Simulation summary

CuIn (No. 87), He_{i} (q = 0) defect, 24-atom host supercell, In-rich regime
functional: PBEsol
ΔEf: 0.96 eV

Zr3Ti3SiAs2 (No. 157), Bi_{As} defect, 1 of 6 replaced
functional: PBEsol
average DOS within approximately ±0.4 eV of the Fermi level: 0.591 states/eV per atom

La3BiSe2 (No. 164), Te_{Se} defect, 1 of 8 replaced
functional: rVV10
average DOS within approximately ±0.4 eV of the Fermi level: 0.553 states/eV per atom

RhPtPd6 (No. 123), Ni_{Pd} defect (next to 8 Pd, 2 Pt and 2 Rh), 1 of 24 replaced
functional: r2SCAN
remark: doubtful
cell spin magnetic moment: 15.98 μB

Sc3Zn4Al2 (C2/m), (010) surface, 8.6 Å film
functional: PET-OMAD-S (machine-learned potential)
E_surf: 1.52 J m-2

Pt2SnSb3 (No. 6), V_{Sb} (q = 0) defect (site 3 of 3), periodic cell with 24 atoms
functional: LDA
average DOS within approximately ±0.4 eV of the Fermi level: 0.401 states/eV per atom

MgTiZn2 (110) surface (No. 225), thickness t = 8.9 Å
functional: r2SCAN+D3(BJ)
E_surf: 1.68 J m-2

Zn3Mo2O9 (P21/m)
functional: PBEsol
theoretical max. energy gap near EF: 2.925 eV
theoretical energy gap between occupied and unoccupied states: 2.925 eV

MnFe7 (No. 123), Cu_{Mn} defect, 1 of 4 replaced
functional: r2SCAN
remark: doubtful: the cell isn't fully relaxed
average DOS within approximately ±0.4 eV of the Fermi level: 0.796 states/eV per atom
electron spin polarization in an energy window around EF: -54.41 %
cell spin magnetic moment: 83.96 μB
highest spin moment of any atom: 3.334 μB

Hf3Cu6Ga5 (No. 12), V_{Hf} (q = 0) defect (12-fold site), periodic cell with 28 atoms
functional: HSE06
average DOS within approximately ±0.4 eV of the Fermi level: 0.341 states/eV per atom

Si5C3 (No. 156)
functional: PBEsol
volume per atom: 12.1 A^3/atom

KGaH2 (001) surface (No. 63), thickness t = 4.5 Å
functional: HISS
theoretical direct band gap: 2.150 eV

La4Te3S (11-20) surface (No. 166), thickness t = 6.5 Å
functional: r2SCAN+rVV10
remark: doubtful: it includes the strain energy of another functional's geometry
E_surf: 0.93 J m-2

KNaMg2P2 (No. 99), As_{P} defect (site 2 of 2), 1 of 8 replaced
functional: PBEsol
theoretical max. energy gap near EF: 1.370 eV
theoretical energy gap between occupied and unoccupied states: 1.370 eV

TaRhAl2 (No. 123), Hf_{Ta} defect, 1 of 8 replaced
functional: TPSS
remark: doubtful: it includes the strain energy of another functional's geometry
substitution energy: -0.39 eV

AlB2As2Sb (P3m1)
functional: r2SCAN
Hill-averaged shear modulus GH: 72.07 GPa
VRH-averaged elastic modulus E: 173.0 GPa
Poisson's ratio (Voigt–Reuss–Hill average): 0.200
polycrystalline P-wave velocity: 6.297 km/s
speed of sound (shear waves, polycrystal): 3.856 km/s
Debye temperature (elastic): 481.1 K